{"compound": "SrAgCu", "system": "(11-20) film, about 11 Å thick, with Cd for the outermost Ag", "method": "PBEsol", "work function [eV]": 3.4}
{"compound": "monoclinic AgCuO2", "space_group": "P21/c, No. 14", "system": "(0 1 0) surface, film 9.8 angstroms in thickness", "method": "r²SCAN", "work function [eV]": 5.8}
{"compound": "tetragonal Pd5Au4Bi", "space_group": "P4/mmm, No. 123", "system": "(1 1 0) surface, film 4.7 angstroms in thickness", "method": "r2SCAN+SOC", "work function [eV]": 5.0}
{"compound": "rhombohedral VB3", "space_group": "R-3m, No. 166", "system": "(11-20) surface, film 7.3 angstroms in thickness", "method": "HSEsol", "work function [eV]": 4.9}
{"compound": "RhCu2In", "space_group": "I-4m2", "system": "(100) surface, 5.8 Å film", "method": "r²SCAN", "work function [eV]": 4.5}
{"compound": "tetragonal Cu8P", "space_group": "I4/mmm, No. 139", "system": "(1 0 0) surface, film 15.1 angstroms in thickness", "method": "PBEsol", "work function [eV]": 4.4}
{"compound": "BaPt2In", "space_group": "P63/mmc", "system": "(11-20) surface, 11.6 Å film", "method": "r2SCAN+SOC", "work function [eV]": 3.3}
{"compound": "Sr2PdNiAs4", "space_group": "Amm2", "system": "(110) surface, 7.8 Å film", "method": "HSE06", "work function [eV]": 3.7}
{"compound": "tetragonal Th2NSbO", "space_group": "I-4m2, No. 119", "system": "(1 0 0) surface, film 10.0 angstroms in thickness", "method": "PBEsol", "work function [eV]": 2.9}
{"compound": "monoclinic Sc3PdGe3", "space_group": "C2/m, No. 12", "system": "(0 0 1) surface, film 12.3 angstroms in thickness", "method": "HISS", "work function [eV]": 3.6}
{"compound": "tetragonal Ba8Ca", "space_group": "I4/mmm, No. 139", "system": "(1 0 0) surface, film 12.8 angstroms in thickness", "method": "r²SCAN", "work function [eV]": 2.3}
{"compound": "tetragonal Hf2NiAg3", "space_group": "P4mm, No. 99", "system": "(1 1 0) surface, film 9.7 angstroms in thickness", "method": "HSE06", "remark": "doubtful", "work function [eV]": 4.5}
{"compound": "trigonal Mg2Y3In", "space_group": "P-3m1, No. 164", "system": "(11-20) surface, film 10.6 angstroms in thickness", "method": "optB86b-vdW", "work function [eV]": 3.8}
{"compound": "orthorhombic WAlO4", "space_group": "Cmmm, No. 65", "system": "(1 0 0) surface, film 6.3 angstroms in thickness", "method": "r²SCAN", "work function [eV]": 7.1}
{"compound": "tetragonal Zr3Fe2Rh", "space_group": "P4/mmm, No. 123", "system": "(1 1 0) surface, film 9.0 angstroms in thickness", "method": "r²SCAN", "work function [eV]": 4.0}
{"compound": "orthorhombic Mg2YNi", "space_group": "Cmcm, No. 63", "system": "(1 1 0) surface, film 11.1 angstroms in thickness", "method": "r2SCAN+rVV10", "work function [eV]": 3.6}
{"compound": "monoclinic MnAu6Ag2", "space_group": "C2/m, No. 12", "system": "(1 0 0) surface, film 8.6 angstroms in thickness", "method": "r²SCAN", "work function [eV]": 4.6}
{"compound": "HfTaSi", "system": "(001) thin film, approximately 7 Å thick, indexed in the ordered unit cell, with Zr on the outermost Hf sites", "method": "r²SCAN", "work function [eV]": 3.0}
{"compound": "rhombohedral Sc4CoPd2Zn", "space_group": "R-3m, No. 166", "system": "(10-10) surface, film 6.6 angstroms in thickness", "method": "PBEsol", "work function [eV]": 3.4}
{"compound": "RhCu3Al6", "space_group": "P3m1", "system": "(11-20) surface, 8.3 Å film", "method": "SG4", "work function [eV]": 4.6}
{"compound": "Sr4Sb2N", "system": "(100) thin film, approximately 10 Å thick, indexed in the ordered unit cell, with Bi on the outermost Sb sites", "method": "PBEsol", "work function [eV]": 3.6}
{"compound": "rhombohedral La2YSc", "space_group": "R3m, No. 160", "system": "(11-20) surface, film 5.3 angstroms in thickness", "method": "HSE06", "work function [eV]": 2.9}
{"compound": "ZnAl3", "system": "(110) film, about 8 Å thick ({100} on the underlying cubic axes), with Cd for the outermost Al", "method": "PBEsol", "remark": "doubtful", "work function [eV]": 4.3}
{"compound": "tetragonal Ta5Ru3", "space_group": "P4/mmm, No. 123", "system": "(1 1 0) surface, film 9.0 angstroms in thickness", "method": "HISS", "work function [eV]": 4.6}
{"compound": "Ca2Pd6As3", "space_group": "P-62m", "system": "(10-10) surface, 6.3 Å film", "method": "HSE06", "work function [eV]": 3.8}
{"compound": "Ni2CuAl3", "space_group": "P4/mmm", "system": "(110) surface, 8.2 Å film", "method": "r²SCAN", "work function [eV]": 4.8}
{"compound": "Ti2NbCN2", "space_group": "I4mm", "system": "(100) surface, 7.6 Å film", "method": "r2SCAN+D3(BJ)-ATM", "work function [eV]": 3.2}
{"compound": "tetragonal Ta4Mo", "space_group": "I4/mmm, No. 139", "system": "(1 0 1) surface, film 9.5 angstroms in thickness", "method": "PBEsol", "work function [eV]": 3.8}
{"compound": "TaSSe", "system": "S-site Cl (ClS) in a sheet, 1 of 12 replaced", "method": "r²SCAN", "remark": "doubtful", "work function [eV]": 5.7}
{"compound": "orthorhombic NbNiGe", "space_group": "Pnma, No. 62", "system": "(1 0 0) surface, film 9.4 angstroms in thickness", "method": "r²SCAN", "work function [eV]": 4.8}
{"compound": "trigonal BaLaAl2Ge2", "space_group": "P-3m1, No. 164", "system": "(11-20) surface, film 4.3 angstroms in thickness", "method": "r2SCAN+SOC", "work function [eV]": 3.5}
{"compound": "monoclinic Zr2Ti3Ge4", "space_group": "P21/c, No. 14", "system": "(1 0 0) surface, film 13.0 angstroms in thickness", "method": "r2SCAN+SOC", "work function [eV]": 4.8}